Simulation summary

Task: estimate the r2SCAN result for As on the Si site at the coincidence interface between tetragonal WSi2(110) and Ti-terminated TiN(111) (one solute atom per 0.71 nm², matched at 4:9 surface cells, rotated by 0.2°, TiN strained by 1.2% and 0.4%) (remark: not checked against measurements; an idealized interface, with no sites tried inside the TiN).
Answer: segregation energy from a substitutional site in bulk WSi2 (negative if bound) (most stable site) -0.65 eV

Q: What does RPBE give for Cu-for-W substitution at the (211) twin boundary in C11b WSi2 (one solute atom per 0.85 nm²) (remark: not checked against measurements)?
A: The segregation energy from a substitutional site in bulk WSi2 (negative if bound) (most stable site) is -0.92 eV.

Q: What does r2SCAN give for Sb substituting for Si at the coincidence interface of tetragonal WSi2(110) with Si-terminated 3C-SiC(111) (substituting on the most compressed Si site, one solute atom per 0.71 nm², matched at 4:9 surface cells, rotated by 0.2°, SiC strained by -1.7% and -2.5%) (remark: not checked against measurements; an idealized interface, with no sites tried inside the SiC)?
A: The segregation energy from a substitutional site in bulk WSi2 (negative if bound) is -0.41 eV.

Task: estimate the r2SCAN result for Cl_Si substitutional defect at the coincidence-site interface of tetragonal-phase WSi2(110) and Ta-terminated WC-structured TaN(0001) (one solute atom per 0.71 nm², matched at 4:9 surface cells, rotated by 0.2°, TaN strained by 3.1% and 2.3%) (remark: not checked against measurements; an idealized interface, with no sites tried inside the TaN).
Answer: segregation energy from a substitutional site in bulk WSi2 (negative if bound) (most stable site) -1.67 eV